Simulation summary

NaAcS$_2$ in I4$_1$/amd, tetragonal by HSEsol => net magnetic moment μ 0.0 μ_B/atom
UB6 in Pm-3m by DFT-PBE => net magnetic moment μ 0.0 μ_B/atom
Ac$_3$SnS$_3$ in C2, monoclinic by r²SCAN+rVV10 => net magnetic moment μ 0.0 μ_B/atom
Ir3PSe4 in Cc by HSE06+D3 => net magnetic moment μ 0.0 μ_B/atom
LiPO$_2$F$_2$ in P-42$_1$m, tetragonal by DFT-r2SCAN => net magnetic moment μ 0.0 μ_B/atom
MgV2O6 in C2/c by DFT-PBEsol => net magnetic moment μ 0.0 μ_B/atom
SbOF in Cc, monoclinic by DFT-PBE => net magnetic moment μ 0.0 μ_B/atom
KNiPdF5 in Amm2 by r²SCAN+U => net magnetic moment μ 0.0 μ_B/atom
1144-type CsCaFe$_4$As$_4$ by DFT-r2SCAN => net magnetic moment μ 0.0 μ_B/atom
ordered Cs$_{0.5}$Rb$_{0.5}$Se in P-62m, hexagonal by r²SCAN+rVV10 => net magnetic moment μ 0.0 μ_B/atom
CsMnCrTe$_2$ in I-4m2, tetragonal by r²SCAN+rVV10 => net magnetic moment μ 0.0 μ_B/atom
Pb$_3$PO$_2$F$_7$ in Amm2, orthorhombic by r²SCAN+rVV10 => net magnetic moment μ 0.0 μ_B/atom
Zr$_2$Nb$_3$Ga$_3$Sn in P6$_3$/mcm, hexagonal by DFT-PBE => net magnetic moment μ 0.0 μ_B/atom
KTcN$_2$ in P4$_1$2$_1$2, tetragonal by r²SCAN+rVV10 => net magnetic moment μ 0.0 μ_B/atom
Rb$_3$NiF$_6$ in I4/m, tetragonal by r²SCAN+U (remark: the magnetic order is undecided) => net magnetic moment μ 0.1 μ_B/atom
RbK₂ScF₆ in Fm3̄m by DFT-r2SCAN => net magnetic moment μ 0.0 μ_B/atom
YNb2Ir3 in P4/mmm by DFT-r2SCAN => net magnetic moment μ 0.0 μ_B/atom
Ba$_4$Bi$_2$O in I4/mmm, tetragonal by DFT-HSE06 => net magnetic moment μ 0.0 μ_B/atom
OsZn in P-6m2, hexagonal by DFT-r2SCAN => net magnetic moment μ 0.0 μ_B/atom
Cu3Ge3Si5As9 in P2 by DFT-r2SCAN => net magnetic moment μ 0.0 μ_B/atom
KAlICl$_3$ in P2$_1$/c, monoclinic by DFT-r2SCAN => net magnetic moment μ 0.0 μ_B/atom
BaSeF$_6$ in R-3m, rhombohedral by r²SCAN+rVV10 => net magnetic moment μ 0.0 μ_B/atom
Ni$_3$P$_4$ in C2/m, monoclinic by DFT-PBE => net magnetic moment μ 0.0 μ_B/atom
Gd$_7$P$_3$Se$_6$ in P-31m, trigonal by DFT-PBE => net magnetic moment μ 0.0 μ_B/atom
ZrTi$_2$N in C222$_1$, orthorhombic by DFT-r2SCAN => net magnetic moment μ 0.0 μ_B/atom
Ba5Zn2Th2O11 in I4/mmm by DFT-r2SCAN => net magnetic moment μ 0.0 μ_B/atom
Cs₂ThF₆ in C2/m by DFT-PBEsol => net magnetic moment μ 0.0 μ_B/atom
Mg6Al2B6O5 in R-3m by DFT-PBE => net magnetic moment μ 0.0 μ_B/atom
ReFeP in Pnma by DFT-r2SCAN => net magnetic moment μ 0.0 μ_B/atom
Ni9H in I4/mmm by DFT-r2SCAN (remark: the magnetic order is undecided) => net magnetic moment μ 0.6 μ_B/atom
BeB$_2$N$_2$ in P3m1, trigonal by DFT-r2SCAN => net magnetic moment μ 0.0 μ_B/atom
EuRu$_2$Ge$_2$ in I4/mmm, tetragonal by DFT-r2SCAN => net magnetic moment μ 1.4 μ_B/atom